{"formula": "orthorhombic ordered MoAs0.5P0.5", "sg": "Pmm2", "case": "4 + 4 superlattice", "xc": "r²SCAN", "mean separation ⟨d⟩ between arsenic and its 6 closest neighbors [angstrom]": 2.531}
{"formula": "trigonal VHfS4", "sg": "P-3m1", "xc": "LDA", "magnetic moment per atom [μ_B/atom]": 0.17}
{"formula": "tetragonal Cu3CoMg4", "sg": "P4/mmm", "xc": "LDA", "DOS near EF (about ±0.4 eV) [states/eV per atom]": 0.485, "spin polarization P close to the Fermi level [%]": -15.44, "maximum site-projected spin moment [Bohr magnetons]": 0.660, "E_MAE (easy axis > 0) [meV atom⁻¹]": -0.001, "MAE density (easy axis if positive) [MJ/m³]": -0.007, "mL (most magnetic element) [Bohr magnetons]": 0.067}
{"formula": "orthorhombic Pt2YbAs2", "sg": "Fmmm", "xc": "PET-OMat-S (machine-learned potential)", "highest phonon frequency at q = 0 for the cell used in the calculation [cm-1]": 253.0}
{"formula": "Cu3Au-type Pt3Ti", "xc": "LAK", "remark": "doubtful: the average over energy may be far from the value at the Fermi level itself, and can even change the other way", "DOS near EF (about ±0.4 eV) [states/eV per atom]": 0.656}
{"formula": "orthorhombic InAgCu2", "sg": "Pmmn", "xc": "PET-OMAD-S (machine-learned potential)", "bulk modulus B [GPa]": 111}
{"formula": "monoclinic SiGeS2Se2", "sg": "C2/m", "case": "2 + 2 superlattice", "xc": "r²SCAN+D3(BJ)", "mean separation ⟨d⟩ between silicon and its 4 closest neighbors [angstrom]": 2.215, "mean separation ⟨d⟩ between germanium and its 4 closest neighbors [angstrom]": 2.289}
{"formula": "tetragonal HfZr2GeO8", "sg": "I-4", "case": "1 + 1 superlattice", "xc": "LDA", "calculated energy band gap [eV]": 4.14}
{"formula": "tetragonal RuFeLa2Ge2", "sg": "P-4m2", "case": "1 + 1 superlattice", "xc": "r²SCAN+rVV10", "atomic volume [A^3/atom]": 21.1}
{"formula": "monoclinic CuCoWTi", "sg": "Pm", "xc": "GGA-PBEsol", "remark": "doubtful", "magnetic moment per atom [μ_B/atom]": 0.03}
{"formula": "ordered In0.5Ga0.5Se", "case": "2D form, two layers, turned 180°, Se over a hollow", "xc": "r²SCAN+D3(BJ)", "remark": "doubtful", "electron affinity χ [eV]": 4.10}
{"formula": "hexagonal Rh3PuB2", "sg": "P6/mmm", "xc": "PBEsol+SOC", "magnetic moment per atom [μ_B/atom]": 0.81}
{"formula": "tetragonal Ir2VTa", "sg": "P4/mmm", "case": "3 + 3 superlattice", "xc": "vdW-DF-C09", "DOS near EF (about ±0.4 eV) [states/eV per atom]": 0.945}
{"formula": "Hf2ZrGeN4O2", "sg": "P4mm", "case": "2 + 2 superlattice", "xc": "N12", "DOS near EF (about ±0.4 eV) [states/eV per atom]": 0.055}
{"formula": "triclinic Sn2Ir2SeS", "sg": "P-1", "case": "4 + 4 superlattice", "xc": "GGA-PBEsol", "average electron effective mass [m₀]": 2.13}
{"formula": "Ta4MoWFe2", "sg": "P4/mmm", "case": "2 + 2 superlattice", "xc": "LDA", "remark": "doubtful: differences from other cells or methods may come from unequal k-meshes, smearings or other settings", "maximum site-projected spin moment [Bohr magnetons]": 0.699, "E_MAE (easy axis > 0) [meV atom⁻¹]": 0.100, "MAE density (easy axis if positive) [MJ/m³]": 1.075}